Relaxed structures from a DFT study of Ti on C's site at the 30° Shockley partial in C (Fd-3m)

They can include metastable forms and reference structures, such as a clean host or a free molecule. Learned potentials proposed many of the starting structures, and made any amorphous part.

The defect in the perfect supercell (C575Ti, charge +1, net moment 1 μB), relaxed in r2SCAN:
576
Lattice="13.0796 -12.3316 0 13.0796 12.3316 0 0 0 10.0687" pbc="T T T"
C 13.081 -10.786 0
C 14.531 -10.278 0
C 10.174 -8.725 -0.001
C 14.527 -8.738 0
C 15.976 -8.231 0
C 15.969 -6.69 0
C 17.417 -6.189 0
C 8.718 -4.622 -0.001
C 17.385 -4.638 0.006
C 5.813 -4.11 0
C 5.814 -2.569 0
C 10.171 -2.569 -0.001
C 23.265 -2.56 0.006
C 2.908 -2.056 0.001
C 7.266 -2.057 0
C 11.624 -2.056 -0.001
C 2.907 -0.516 0.001
C 7.266 -0.516 0.001
C 11.626 -0.515 0
C 20.341 -0.457 0.003
C 24.715 -0.503 0.001
C 0.005 0.003 0.001
C 4.359 -0.004 0.001
C 8.72 -0.004 0.001
C 13.079 -0.001 -0.001
C 21.812 0.03 0
C 4.357 1.535 0
C 8.72 1.536 0.002
C 13.08 1.54 0.001
C 21.803 1.563 0
C 5.811 2.045 0.002
C 10.176 2.047 0.003
C 14.533 2.055 0
C 23.258 2.069 -0.001
C 5.806 3.583 0.001
C 10.178 3.585 0.008
C 14.534 3.597 0.002
C 7.265 4.096 0.004
C 11.631 4.104 0.006
C 15.986 4.112 0.001
C 7.262 5.634 0.007
C 11.635 5.646 0.009
C 15.988 5.654 0.002
C 8.759 6.103 0.043
C 13.086 6.163 0.006
C 17.44 6.168 0.001
C 13.092 7.706 0.007
C 17.441 7.709 0.001
C 10.241 8.202 0.042
C 14.54 8.22 0.004
C 14.537 9.763 0.002
C 11.637 10.281 0.003
C 8.921 7.56 0.204
C 18.167 -2.057 1.25
C 12.354 -10.273 1.258
C 12.351 -8.732 1.258
C 16.708 -8.741 1.258
C 9.445 -8.214 1.258
C 13.802 -8.222 1.258
C 9.444 -6.674 1.258
C 13.799 -6.681 1.258
C 18.157 -6.692 1.258
C 6.539 -6.163 1.258
C 10.896 -6.163 1.257
C 15.249 -6.17 1.258
C 19.617 -4.652 1.253
C 6.54 -4.622 1.258
C 10.896 -4.622 1.257
C 15.242 -4.627 1.259
C 7.992 -4.109 1.258
C 12.347 -4.11 1.257
C 16.689 -4.116 1.26
C 21.111 -4.142 1.302
C 3.635 -2.569 1.26
C 7.993 -2.569 1.258
C 12.35 -2.569 1.257
C 16.707 -2.571 1.252
C 21.097 -2.559 1.251
C 5.087 -2.057 1.259
C 9.445 -2.056 1.258
C 13.803 -2.055 1.256
C 22.541 -2.047 1.259
C 0.731 -0.512 1.26
C 5.087 -0.516 1.259
C 9.446 -0.516 1.259
C 13.805 -0.514 1.257
C 18.166 -0.508 1.251
C 22.533 -0.5 1.258
C 2.182 -0.001 1.26
C 6.54 -0.005 1.26
C 10.9 -0.004 1.26
C 15.258 0.001 1.256
C 19.615 0.023 1.26
C 23.985 0.008 1.259
C 2.179 1.54 1.259
C 6.539 1.535 1.26
C 10.902 1.536 1.262
C 15.259 1.543 1.258
C 23.982 1.55 1.258
C 19.616 1.559 1.258
C 7.993 2.046 1.262
C 3.631 2.05 1.259
C 12.355 2.051 1.261
C 16.711 2.058 1.257
C 21.073 2.068 1.258
C 7.995 3.583 1.266
C 12.357 3.592 1.264
C 16.712 3.6 1.258
C 21.072 3.607 1.258
C 5.082 4.1 1.259
C 9.459 4.079 1.28
C 13.809 4.109 1.262
C 18.165 4.116 1.258
C 9.467 5.596 1.292
C 13.811 5.65 1.264
C 18.166 5.656 1.258
C 6.537 6.146 1.26
C 10.919 6.15 1.276
C 15.263 6.166 1.262
C 10.957 7.706 1.291
C 15.265 7.708 1.262
C 12.385 8.219 1.28
C 16.716 8.222 1.26
C 12.365 9.765 1.265
C 13.813 10.278 1.262
C 13.08 -10.788 2.517
C 14.532 -10.277 2.517
C 10.172 -8.729 2.516
C 14.53 -8.736 2.516
C 11.624 -8.218 2.516
C 15.982 -8.225 2.516
C 7.265 -6.674 2.516
C 11.622 -6.677 2.516
C 15.98 -6.683 2.515
C 8.717 -6.162 2.516
C 13.073 -6.166 2.516
C 17.434 -6.172 2.515
C 8.718 -4.622 2.516
C 13.072 -4.624 2.516
C 17.433 -4.63 2.511
C 5.814 -4.11 2.518
C 10.169 -4.11 2.516
C 14.523 -4.112 2.515
C 18.892 -4.115 2.509
C 5.814 -2.569 2.518
C 10.171 -2.569 2.517
C 14.529 -2.569 2.514
C 18.896 -2.572 2.506
C 23.263 -2.566 2.523
C 2.91 -2.055 2.519
C 7.266 -2.057 2.518
C 11.624 -2.056 2.516
C 15.984 -2.055 2.512
C 20.349 -2.054 2.509
C 2.909 -0.514 2.518
C 7.267 -0.517 2.518
C 11.626 -0.516 2.518
C 15.985 -0.513 2.513
C 20.348 -0.506 2.51
C 24.71 -0.509 2.518
C 0.003 0.002 2.518
C 4.361 -0.002 2.518
C 8.72 -0.005 2.519
C 13.079 -0.001 2.517
C 17.438 0.002 2.512
C 21.802 0.007 2.515
C 4.359 1.538 2.518
C 8.721 1.535 2.521
C 13.081 1.54 2.519
C 17.439 1.545 2.514
C 21.8 1.55 2.515
C 5.812 2.049 2.518
C 10.177 2.043 2.526
C 14.533 2.055 2.518
C 18.89 2.065 2.515
C 23.253 2.061 2.516
C 5.811 3.59 2.519
C 10.18 3.577 2.531
C 14.534 3.596 2.519
C 18.891 3.605 2.516
C 7.267 4.1 2.522
C 11.632 4.102 2.527
C 15.986 4.112 2.518
C 20.344 4.117 2.516
C 7.268 5.64 2.524
C 11.637 5.644 2.53
C 15.988 5.653 2.519
C 8.727 6.145 2.535
C 13.089 6.163 2.527
C 17.44 6.168 2.518
C 13.099 7.707 2.531
C 17.442 7.709 2.518
C 10.193 8.22 2.535
C 14.544 8.221 2.526
C 14.539 9.763 2.521
C 11.634 10.279 2.521
C 8.733 7.697 2.555
C 12.353 -10.274 3.775
C 12.351 -8.733 3.774
C 16.71 -8.738 3.775
C 9.445 -8.216 3.774
C 13.803 -8.221 3.774
C 9.444 -6.675 3.774
C 13.801 -6.68 3.773
C 18.162 -6.685 3.774
C 6.539 -6.162 3.775
C 10.896 -6.164 3.774
C 15.253 -6.168 3.772
C 6.54 -4.622 3.776
C 10.895 -4.623 3.774
C 15.252 -4.626 3.77
C 19.619 -4.629 3.772
C 7.992 -4.109 3.775
C 12.346 -4.11 3.773
C 16.707 -4.113 3.768
C 21.076 -4.114 3.789
C 3.636 -2.569 3.777
C 7.993 -2.569 3.776
C 12.35 -2.569 3.774
C 16.711 -2.57 3.768
C 21.077 -2.567 3.771
C 5.088 -2.056 3.777
C 9.445 -2.057 3.776
C 13.803 -2.055 3.772
C 18.166 -2.056 3.768
C 22.53 -2.051 3.776
C 0.729 -0.512 3.776
C 5.087 -0.515 3.776
C 9.447 -0.517 3.777
C 13.805 -0.514 3.774
C 18.166 -0.512 3.768
C 22.528 -0.508 3.773
C 2.181 0 3.776
C 6.54 -0.003 3.777
C 10.9 -0.005 3.778
C 15.258 0.001 3.772
C 19.619 0.006 3.768
C 23.982 0.004 3.775
C 2.18 1.541 3.775
C 6.54 1.537 3.777
C 10.902 1.534 3.781
C 15.259 1.542 3.774
C 23.98 1.546 3.774
C 19.618 1.55 3.77
C 7.994 2.049 3.779
C 3.632 2.052 3.776
C 12.355 2.051 3.78
C 16.711 2.058 3.773
C 21.072 2.063 3.772
C 7.994 3.589 3.781
C 12.357 3.592 3.782
C 16.712 3.6 3.775
C 21.071 3.604 3.773
C 5.084 4.105 3.775
C 9.45 4.1 3.786
C 13.809 4.109 3.78
C 18.164 4.117 3.774
C 9.45 5.644 3.791
C 13.812 5.65 3.782
C 18.166 5.657 3.775
C 6.538 6.159 3.777
C 10.904 6.162 3.787
C 15.263 6.166 3.78
C 10.909 7.707 3.791
C 15.268 7.708 3.781
C 12.363 8.221 3.786
C 16.717 8.222 3.779
C 12.359 9.764 3.78
C 13.811 10.277 3.779
C 13.08 -10.788 5.033
C 14.532 -10.277 5.033
C 10.172 -8.729 5.031
C 14.53 -8.736 5.032
C 11.624 -8.218 5.032
C 15.982 -8.224 5.032
C 7.265 -6.674 5.032
C 11.622 -6.677 5.031
C 15.979 -6.683 5.03
C 8.718 -6.162 5.033
C 13.073 -6.166 5.03
C 17.432 -6.17 5.029
C 8.718 -4.622 5.033
C 13.071 -4.624 5.029
C 17.429 -4.627 5.025
C 5.814 -4.109 5.035
C 10.17 -4.11 5.033
C 14.52 -4.111 5.026
C 18.886 -4.114 5.026
C 5.814 -2.569 5.035
C 10.171 -2.569 5.034
C 14.528 -2.569 5.029
C 18.892 -2.569 5.027
C 23.257 -2.564 5.036
C 2.909 -2.055 5.036
C 7.266 -2.056 5.035
C 11.624 -2.056 5.033
C 15.982 -2.054 5.027
C 20.346 -2.048 5.026
C 2.908 -0.514 5.035
C 7.267 -0.516 5.035
C 11.626 -0.516 5.035
C 15.983 -0.512 5.029
C 20.345 -0.502 5.024
C 24.709 -0.509 5.033
C 0.002 0.002 5.034
C 4.361 -0.002 5.034
C 8.72 -0.004 5.035
C 13.079 -0.001 5.034
C 17.436 0.003 5.027
C 21.8 0.009 5.029
C 4.359 1.538 5.034
C 8.721 1.536 5.037
C 13.081 1.54 5.036
C 17.438 1.547 5.029
C 21.799 1.551 5.029
C 10.175 2.049 5.038
C 5.812 2.05 5.035
C 14.533 2.055 5.035
C 18.889 2.068 5.027
C 23.253 2.062 5.032
C 5.811 3.591 5.034
C 10.175 3.59 5.042
C 14.534 3.596 5.037
C 18.89 3.607 5.029
C 7.265 4.104 5.037
C 11.628 4.107 5.041
C 15.986 4.112 5.035
C 20.344 4.118 5.031
C 7.264 5.646 5.037
C 11.629 5.651 5.044
C 15.988 5.653 5.036
C 8.719 6.162 5.047
C 13.083 6.165 5.041
C 17.44 6.169 5.035
C 8.716 7.71 5.043
C 13.087 7.708 5.041
C 17.442 7.709 5.036
C 10.176 8.223 5.046
C 14.539 8.221 5.038
C 14.537 9.764 5.036
C 11.631 10.28 5.036
C 12.354 -10.272 6.291
C 12.351 -8.732 6.29
C 16.707 -8.74 6.29
C 9.445 -8.214 6.29
C 13.802 -8.222 6.29
C 9.444 -6.674 6.29
C 13.798 -6.681 6.288
C 18.156 -6.688 6.288
C 6.539 -6.162 6.292
C 10.897 -6.163 6.29
C 15.247 -6.169 6.286
C 6.54 -4.622 6.293
C 10.896 -4.622 6.29
C 15.238 -4.626 6.28
C 19.607 -4.632 6.284
C 7.992 -4.109 6.292
C 12.347 -4.11 6.289
C 16.681 -4.113 6.272
C 21.07 -4.109 6.303
C 3.635 -2.569 6.294
C 7.993 -2.568 6.293
C 12.35 -2.569 6.29
C 16.703 -2.568 6.284
C 21.075 -2.554 6.282
C 5.087 -2.056 6.293
C 9.445 -2.056 6.293
C 13.802 -2.055 6.289
C 18.162 -2.053 6.284
C 22.53 -2.046 6.29
C 0.73 -0.512 6.292
C 5.087 -0.516 6.293
C 9.446 -0.516 6.294
C 13.805 -0.514 6.291
C 18.162 -0.505 6.284
C 22.53 -0.5 6.287
C 2.181 -0.001 6.292
C 6.54 -0.004 6.293
C 10.9 -0.003 6.294
C 15.257 0.001 6.289
C 19.61 0.031 6.272
C 23.983 0.008 6.29
C 2.179 1.54 6.292
C 6.539 1.536 6.293
C 10.901 1.537 6.295
C 15.259 1.543 6.291
C 23.981 1.55 6.29
C 19.614 1.565 6.28
C 7.993 2.049 6.294
C 3.631 2.051 6.292
C 12.354 2.053 6.295
C 16.711 2.059 6.29
C 21.071 2.07 6.286
C 7.992 3.588 6.295
C 12.355 3.595 6.297
C 16.712 3.6 6.292
C 21.072 3.608 6.288
C 5.081 4.102 6.291
C 9.448 4.102 6.298
C 13.808 4.11 6.296
C 18.165 4.117 6.291
C 9.445 5.643 6.304
C 13.809 5.652 6.297
C 18.166 5.657 6.292
C 6.533 6.157 6.291
C 10.9 6.165 6.304
C 15.262 6.166 6.296
C 10.909 7.713 6.303
C 15.264 7.708 6.296
C 12.36 8.222 6.298
C 16.715 8.222 6.295
C 12.36 9.766 6.294
C 13.81 10.278 6.294
C 13.081 -10.786 7.55
C 14.531 -10.278 7.55
C 10.173 -8.724 7.548
C 14.527 -8.738 7.549
C 11.626 -8.216 7.549
C 15.977 -8.231 7.548
C 7.265 -6.674 7.55
C 11.623 -6.676 7.549
C 15.969 -6.689 7.544
C 13.074 -6.165 7.548
C 17.414 -6.184 7.54
C 13.071 -4.623 7.548
C 17.379 -4.63 7.517
C 14.52 -4.111 7.545
C 18.827 -4.134 7.514
C 14.526 -2.569 7.547
C 18.884 -2.563 7.546
C 23.264 -2.552 7.548
C 15.979 -2.054 7.544
C 20.345 -1.985 7.513
C 15.983 -0.511 7.547
C 20.331 -0.45 7.516
C 24.715 -0.502 7.549
C 0.005 0.004 7.55
C 17.435 0.006 7.544
C 21.807 0.032 7.54
C 17.437 1.549 7.547
C 21.802 1.564 7.543
C 18.889 2.069 7.545
C 23.257 2.07 7.548
C 18.89 3.607 7.548
C 20.345 4.118 7.549
C 7.255 5.635 7.55
C 8.738 7.697 7.523
C 8.718 -6.162 7.55
C 8.718 -4.621 7.55
C 5.813 -4.11 7.552
C 10.17 -4.11 7.55
C 5.814 -2.569 7.552
C 10.171 -2.569 7.551
C 2.908 -2.056 7.553
C 7.266 -2.056 7.552
C 11.624 -2.056 7.55
C 2.907 -0.516 7.551
C 7.266 -0.516 7.552
C 11.626 -0.515 7.551
C 4.359 -0.004 7.551
C 8.72 -0.003 7.553
C 13.079 -0.001 7.551
C 4.357 1.535 7.551
C 8.72 1.537 7.553
C 13.08 1.54 7.552
C 5.811 2.046 7.551
C 10.174 2.049 7.554
C 14.533 2.055 7.551
C 5.806 3.583 7.55
C 10.175 3.59 7.556
C 14.534 3.597 7.553
C 7.263 4.098 7.551
C 11.628 4.107 7.556
C 15.986 4.112 7.552
C 11.63 5.65 7.558
C 15.988 5.654 7.553
C 8.716 6.165 7.565
C 13.083 6.165 7.556
C 17.44 6.168 7.552
C 13.086 7.708 7.556
C 17.441 7.709 7.552
C 10.172 8.224 7.563
C 14.537 8.221 7.554
C 14.536 9.763 7.553
C 11.635 10.283 7.551
C 19.304 -4.793 8.746
C 21.124 -2.205 8.744
C 12.359 -10.265 8.809
C 16.697 -8.755 8.809
C 12.353 -8.727 8.808
C 9.446 -8.214 8.808
C 13.803 -8.22 8.808
C 9.445 -6.674 8.808
C 13.799 -6.68 8.807
C 18.122 -6.74 8.807
C 6.539 -6.162 8.809
C 10.897 -6.163 8.808
C 15.249 -6.17 8.806
C 6.54 -4.622 8.81
C 10.896 -4.622 8.808
C 15.24 -4.626 8.805
C 7.992 -4.109 8.81
C 12.347 -4.11 8.808
C 16.684 -4.114 8.798
C 3.635 -2.569 8.811
C 7.993 -2.569 8.81
C 12.35 -2.569 8.808
C 16.701 -2.568 8.802
C 5.087 -2.057 8.811
C 9.445 -2.056 8.81
C 13.802 -2.055 8.807
C 18.157 -2.05 8.796
C 22.571 -1.979 8.798
C 0.729 -0.513 8.81
C 5.087 -0.516 8.81
C 9.446 -0.516 8.81
C 13.804 -0.514 8.808
C 18.161 -0.502 8.802
C 22.566 -0.449 8.806
C 2.18 -0.003 8.81
C 6.54 -0.004 8.811
C 10.9 -0.003 8.811
C 15.257 0.001 8.807
C 19.612 0.029 8.798
C 24.002 0.034 8.808
C 2.176 1.536 8.809
C 6.539 1.536 8.811
C 10.901 1.537 8.812
C 15.259 1.543 8.809
C 19.615 1.563 8.804
C 23.991 1.565 8.808
C 3.625 2.043 8.81
C 7.993 2.049 8.812
C 12.354 2.052 8.812
C 16.711 2.059 8.808
C 21.073 2.069 8.806
C 7.993 3.589 8.812
C 12.355 3.594 8.814
C 16.712 3.6 8.809
C 21.072 3.608 8.807
C 5.062 4.075 8.809
C 9.451 4.099 8.815
C 13.808 4.109 8.813
C 18.165 4.116 8.809
C 9.455 5.637 8.82
C 13.81 5.651 8.814
C 18.166 5.657 8.81
C 6.483 6.094 8.799
C 10.907 6.16 8.818
C 15.262 6.166 8.812
C 10.915 7.703 8.82
C 15.264 7.708 8.812
C 12.363 8.219 8.815
C 16.715 8.222 8.811
C 12.358 9.764 8.812
C 13.81 10.277 8.812
Ti 20.827 -3.935 9.189
C 18.883 -2.561 10.042
C 11.626 -8.216 10.067
C 7.265 -6.674 10.068
C 11.623 -6.676 10.067
C 8.718 -6.162 10.068
C 13.074 -6.165 10.067
C 13.072 -4.623 10.067
C 10.17 -4.11 10.068
C 14.521 -4.111 10.066
C 18.822 -4.148 10.059
C 14.527 -2.569 10.065
C 15.981 -2.055 10.063
C 20.354 -1.978 10.058
C 15.983 -0.512 10.065
C 17.437 0.004 10.063
C 17.438 1.548 10.066
C 18.89 2.067 10.066
C 18.891 3.606 10.067
C 20.345 4.117 10.067
